First-principles data

Within RPBE, the (110) surface of Zr3As [#86] is found to have a hydrogen adsorption energy calculated with the RPBE functional of -0.78 eV. The (102) surface of BaZnAsF [P4/nmm] was studied in RPBE, where its hydrogen adsorption energy calculated with the RPBE functional equals 0.95 eV.